Calculated properties

Crystal; Case; Functional; Remark; Initial-state O 1s core-level shift (CLS) from the mean O binding energy in the defect-free film [eV]; Initial-state ΔBE(O 1s) vs. the same atom without the defect [eV]
amorphous InGaZnO₄ generated with a cooling rate of 270 K/ps; "O atom (bonded to 2 In, 1 Ga and 1 Zn; 3.15 Å from the defect) at an O vacancy holding two H (charge +2; as one H on metal and a hydroxyl; the missing O was bonded to 2 In and 1 Ga; nearest metals Ga at 1.8 Å, In at 2.4 Å, Zn at 2.9 Å, In at 3.0 Å and In at 3.7 Å)"; r²SCAN; "not checked against measurements; a learned potential made the glass; without the cell's charged background, about 0.2 eV higher per unit of positive charge; with the core hole its sign may differ"; -0.05; -0.19